First-principles data

Ag₃CuAl₃ in I4mm, #107, (110) face, 6.3 Å film; HSE06 (remark: doubtful); density of states within about 0.2 eV of the Fermi level: 0.275 states/eV per atom
AuSn₂Bi in R3̄m, #166, (112̄0) face, 4.2 Å film; r2SCAN (remark: doubtful); density of states within about 0.2 eV of the Fermi level: 0.405 states/eV per atom